Calculated properties

r2SCAN+rVV10 predicts that the reaction O-H* + Ru(EtCp)2 → O-Ru(EtCp)* + EtCpH (Ru(EtCp)2 = bis(ethylcyclopentadienyl)ruthenium) at a full inhibitor layer of (3-aminopropyl)triethoxysilane (bound by APTES + H* → SiC7H18NO2* + C2H6O; 1.4 per nm²), less one molecule per cell, on a-SiO2 slab with 4.1 surface OH per nm² (in-plane cell area 1.45 nm²) (remark: one patch of a glass that a learned potential made; the slab has a lower form) has a partial charge of the reacting O atom at the transition state from Bader analysis of -1.47 e, a partial charge of the reacting H atom at the transition state from Bader analysis of 0.48 e, a partial charge of the reacting Ru atom at the transition state from Bader analysis of 0.76 e and a partial charge of the reacting C atom at the transition state from Bader analysis of -0.21 e. CCSD(T)//PBE0-D3(BJ) predicts that the gas-phase reaction BCl3 + H2S → BCl2(SH) + HCl (remark: not checked against measurements) has an enthalpy change of the reaction at 298 K of 6.1 kJ mol⁻¹. HSE06 predicts that Pt at an interstitial site (Pt(i)) in 4H-silicon carbide (lowest formation energy configuration for each q) (remark: not checked against measurements) has a ΔE_f (q = +1, E_F = E_VBM) at a hydrostatic volume change ΔV/V_0 = -1.5% of 465 meV, a ΔE_f (q = +1, E_F = E_VBM) at a hydrostatic volume change ΔV/V_0 = +1.5% of -450 meV, a change in defect formation energy at -2% biaxial strain in the (001) plane for charge state +1, with the Fermi level at the VBM of 1361 meV, a change in defect formation energy at +2% biaxial strain in the (001) plane for charge state +1, with the Fermi level at the VBM of -1087 meV, a change in defect formation energy at -1% strain under uniaxial stress along [100] for charge state +1, most favorable orientation, Fermi level at the VBM of 261 meV and a change in defect formation energy at +1% strain under uniaxial stress along [100] for charge state +1, most favorable orientation, Fermi level at the VBM of -236 meV. r2SCAN on HSE06 geometries predicts that Y on Si's site in β-Si3N4 [P63/m] (charge -2, spin 1/2, about Cs symmetry, nucleus: Si with 4 N at 1.65 to 1.81 Å, 2.9 Å from the atom with the most spin, mean of 2 alike) (remark: this charge is never the stable one) has an integrated spin magnetization in the atom's Voronoi volume of 0.159 electrons. PBEsol + transition-state theory with r2SCAN vibrations gives pentamolybdenum trisilicide [I4/mcm] (0.2 atomic percent excess silicon) (remark: the same calculation in r2SCAN missed its lab check on diffusion in compounds; a lower path may exist) an activation energy for net-transport (non-tracer) diffusion of whole formula units in the basal plane at 300 °C of 5.06 eV, a log10 D of whole formula units (D in cm²/s, net transport, not tracer) at 100 °C, perpendicular to the c axis of -70.8, a log10 D of whole formula units (D in cm²/s, net transport, not tracer) at 300 °C, perpendicular to the c axis of -46.5 and a log10 D of whole formula units (D in cm²/s, net transport, not tracer) at 400 °C, perpendicular to the c axis of -39.9. RPBE//rev-vdW-DF2 gives the reaction C2* → 2 C* on Mo(110) precovered with 10.7 O per nm² (slab cell with a surface area of 1.12 nm²) (remark: the layer rearranges into a higher form than its reference, and a lower one may exist; the layer has a lower arrangement that the search missed) an activation energy (E_a) relative to the adsorbed reactant state of 0.83 eV. r2SCAN gives Mn at the coincidence interface of Cu(111) with O-terminated α-quartz SiO2(0001) (one solute atom per 0.66 nm², matched at 4:1 surface cells, rotated by 0°, SiO2 strained by 2.8% and 2.8%) (remark: this method missed its lab check; an idealized interface, with no sites tried inside the SiO2; the fracture surfaces are metastable; the conductor would break within itself first; the bare oxygen-rich face may have a lower form) a solute-induced change in the work of separation per solute atom in the Rice-Wang model, solute on the Cu side after fracture (negative = embrittling) of 0.96 eV and a W_sep(segregated) − W_sep(clean), solute on the Cu free surface of 0.23 J m⁻². PBE0-D3(BJ) gives gaseous Hf(MeCp)H3 an electric dipole moment of 2.35 D, a HOMO energy level of -7.52 eV, a calculated energy difference between the LUMO and the HOMO of 6.09 eV, a zero-point vibrational energy of 340.5 kJ mol⁻¹, a S° at T = 298 K of 384 J/(mol K) and a calculated harmonic wavenumber of the strongest IR absorption band of 1664 cm^-1. ωB97M-V//r2SCAN+rVV10 gives the reaction Si(nPr)Cl3 → SiC3H7Cl2* + Cl* (Si(nPr)Cl3 = trichloro(propyl)silane) on a-Al2O3 slab with 7.2 surface OH per nm² (in-plane cell area 1.11 nm²) (remark: r2SCAN+rVV10 missed its lab check on barriers; one patch of a glass that a learned potential made; the slab has a lower form) a transition-state energy relative to the separated reactants of -0.45 eV. HSE06 gives interstitial As in wurtzite GaN [P63mc] (in the lowest form on its migration path) (remark: a rival form or path lies close; not checked against measurements) a charge-state +3 relaxation volume, Fermi level pinned to the valence band edge of 22.5 Å^3 and a relaxation volume at charge +3, Fermi level at the bottom of the conduction band of 40.8 Å^3. r2SCAN-D4//ωB97X-D3(BJ) predicts that the gas-phase reaction e + MoBr2(CO)2 → CO⁺ + MoBr2(CO) + 2e (remark: not checked against measurements) has a thermochemical reaction threshold ΔE(0 K) of 15.98 eV. r2SCAN-D4//ωB97X-D3(BJ) predicts that the gas-phase DEA reaction e⁻ + SiI → Si + I⁻ (remark: not checked against measurements) has a thermochemical reaction threshold ΔE(0 K) of 0.13 eV. rev-vdW-DF2 gives the reaction AlH2(N(CH3)2)* → AlH2* + N(CH3)2* on Al-terminated γ-TiAl(110) (remark: this method puts whole depositions too far uphill) a reaction energy E_rxn, non-interacting separate adsorbates of 0.32 eV. HSE06 gives a near-interface dangling-bond defect on a Si atom bonded to three C atoms, in SiO2 on the polar (0001)/(000-1) surfaces of 4H-SiC (0.8 Å into the 4H-SiC from interface 1, the Si face, (0001), of 4H-SiC against SiO2, total charge 0, reaction: Si• + NH3 → Si-NH2 + H) (remark: one path at one site in one model; an end point may not be fully relaxed; more than one step, with one saddle converged; the path dips below its start; not checked against measurements) a barrier for the forward reaction of 2.17 eV. PBEsol on rescaled r2SCAN geometries predicts that B trapped at a vacancy of Co in CoAl [Pm-3m] (remark: not checked against measurements; run without spin, though r2SCAN would give the crystal moments) has a log₁₀(N_vac/N_host) for a trapped B fraction of 0.5 at T = 100 °C of -19.6, a log₁₀(N_vac/N_host) for a trapped B fraction of 0.5 at T = 400 °C of -11.3 and a log₁₀(N_vac/N_host) for a trapped B fraction of 0.5 at T = 800 °C of -7.5. r2SCAN+rVV10 predicts that gallium-doped wurtzite Al0.83Sc0.17N (33.3% of cation sites) (zero stress, one Al24Ga16Sc8N48 special quasirandom structure (SQS)) has a mean Bader net atomic charge on aluminum of 2.50 e, a mean Bader net atomic charge on gallium of 1.65 e, a mean Bader net atomic charge on scandium of 1.89 e and a mean Bader net atomic charge on nitrogen of -2.11 e. r2SCAN-D4//ωB97X-D3(BJ) gives the gas-phase DEA reaction SnOCl + e⁻ → SnCl⁻ + O (remark: not checked against measurements) a thermochemical reaction threshold ΔE(0 K) of 2.12 eV. harmonic transition-state theory on r2SCAN+rVV10//rev-vdW-DF2 predicts that the reaction Rh(acac)(CO)2* + O* → Rh(CO)2* + CH3C(O)2CHC(CH3)O* on Rh(211) (acac: acetylacetonate) (remark: the same calculation in rev-vdW-DF2 missed its lab check on barriers; the slab's lower magnetic state isn't used) has a log10 of the forward rate coefficient in s⁻¹ per surface site at 200 °C, for unit coverages of the reactants of -9.6, a log10 of the forward rate coefficient in s⁻¹ per surface site at 300 °C, for unit coverages of the reactants of -5.9, a log10 of the forward rate coefficient in s⁻¹ per surface site at 400 °C, for unit coverages of the reactants of -3.4 and a lg(k_rev/s⁻¹) at 300 °C, site-normalised, unit coverages of -1.2. transition-state theory on r2SCAN+rVV10 predicts that RuO4 adsorbed on a full inhibitor layer of methanethiol (bound by MeSH → CH3S* + ½ H2; 6.3 per nm²) on clean Ru(0001) (in-plane cell area 1.57 nm²) (remark: not checked against measurements; the adsorbed precursor is ionized, so this holds only at about one per cell; with estimated vibrations) has an Arrhenius E_des for intact molecular desorption at 250 °C of 1.59 eV, a log10 of the prefactor of molecular desorption in s⁻¹ at 250 °C of 15.4, a log10 of the rate coefficient for molecular desorption in s⁻¹ at 150 °C of -3.6, a log10 of the rate coefficient for molecular desorption in s⁻¹ at 250 °C of 0.1 and a log10 of the rate coefficient for molecular desorption in s⁻¹ at 350 °C of 2.5. LAK on r2SCAN geometries gives an In atom (bonded to 5 O; 2.73 Å from the defect) at interstitial H (charge +1; as a hydroxyl; nearest metals Ga at 2.3 Å, Ga at 2.5 Å, Zn at 2.6 Å, In at 2.7 Å and Zn at 3.2 Å) in amorphous In-Ga-Zn oxide (In:Ga:Zn = 2:2:1) (remark: such values missed their lab check, which had only other elements; a learned potential made the glass) a quadrupole coupling constant C_Q of ¹¹⁵In of -265 MHz. DD-r2SCAN predicts that a Ti atom occupying a Ga lattice site neighboring a N atom occupying an O lattice site (Ti(Ga)–N(O)) in β-gallium(III) oxide (lowest formation energy configuration for each q) (remark: the pair may not be bound; not checked against measurements) has a P_min (q = +2, E_F at VBM), lowest principal value of the elastic dipole tensor P_ij (P > 0 for expansion) of -3.3 eV, an intermediate principal component of the defect elastic dipole in charge state +2, Fermi energy at the valence-band maximum, positive for a defect that expands the host of 7.2 eV and a largest elastic dipole eigenvalue at charge +2, Fermi energy at the valence-band maximum (positive if the lattice expands) of 12.0 eV. r2SCAN predicts that an H atom (neighbours In at 1.93 Å (which has 5 O), In at 2.00 Å (5 O), In at 2.41 Å (5 O); nearest O at 2.78 and 2.80 Å) at an O vacancy holding two H (charge +2; as one H on metal and a hydroxyl; the missing O was bonded to 4 In; nearest metals In at 1.9 Å, In at 2.2 Å, In at 2.3 Å, In at 2.5 Å and In at 3.7 Å) in amorphous-phase In2O3 (remark: such values missed their lab check, which had only other elements; a learned potential made the glass) has a NQCC C_Q for ²H of 0.052 MHz and a η (EFG) of 0.20. optB88-vdW//rev-vdW-DF2 predicts that the reaction chd* → cyclo[CH2CHCHCHCHCH]* + H* on Si-terminated C54-TiSi2(111) (chd: 1,3-cyclohexadiene) (remark: not checked against measurements) has a reaction energy E_rxn, non-interacting separate adsorbates of 0.20 eV. LDA predicts that La-substituted polar orthorhombic HfO2 with La on 6.25% of cation sites and 1.56% of the O sites vacant to compensate it ((111) thin film under -3% biaxial strain, one quasirandom Hf30La2O63 supercell) (remark: not checked against measurements) has an ε_r^S (static, mean) of 22.7, a static dielectric constant normal to the film at fixed strain of 24.5, a direction-averaged optical permittivity of 5.14, a clamped static relative permittivity along a (long axis) of 19.6, an ε_22(0), electronic plus ionic, at fixed strain of 23.1 and an ε_33^S (static, polar axis c) of 25.3.